DFT results

With r2SCAN meta-GGA, we obtain for CaYMnC2 (space group Pnma, no. 62) a net magnetic moment of 0.00 μB per atom.